DFT results

With r2SCAN+rVV10, we obtain for a surface Ru atom (bonded to 4 H and 9 Ru; 0.1 Å above the adsorbate-free surface's top heavy atom) beside reacted Cl2 (split into 2 × Cl (on Ru)) on H-covered Ru(0001) (θ = 1 ML, fcc sites) (coverage 0.99 per nm²) (remark: other products may be lower) a shortest bond length Ru-H of 1.59 Å, a longest bond length Ru-H of 1.80 Å, a shortest bond length Ru-Ru of 2.69 Å and a longest bond length Ru-Ru of 2.74 Å.